Crystal  Symmetry  Case  Theory  Calculated VBM–CBM gap [eV]  measured
Cd4SSe3  Pm  +0.8% isotropic strain within the (001) plane  GW (G0W0@HSE06)  1.70  -
Si3GeCl8  Pm  -  evGW@r2SCAN  4.54  -
2H-niobium(IV) sulfide  -  shear strain of +6.75% between the [1-100] and [0001] directions  MS1  0.00  unstrained NbS2 (2H, P63/mmc): band gap = 0 eV (a metal, no gap)
half-Heusler YPdSb  F-43m  -1.2% biaxial strain in the (001) plane  DFT-PBEsol  0.19  -
roquesite (copper indium disulfide)  -  -  evGW0@r2SCAN  0.52  band gap = 1.53 eV (chalcopyrite)
NbV2Mn3Al6  Imm2  -  DFT-PBEsol  0.29  -
zinc monoselenide (ZnSe)  -  -  sX-LDA  2.31  band gap = 2.7 eV (zincblende, 298 K)
InGaAsP  P-4m2  uniaxially strained by +0.75% along [001]  HISS  1.64  -
Pb2CGe  Fmm2  -  DFT-HSE06  0.00  -
CdHgZn2Se4  Cm  +1% uniaxial strain along [100]  B1WC  1.19  -
Cu2CdTiS2Se2  Fmm2  cell parameters taken from Cu2ZnTiS2Se2  DFT-HSE06  1.51  -
B1 zinc monoxide  -  -  HSE03  2.41  ZnO (P63mc): band gap = 3.4 eV (298 K)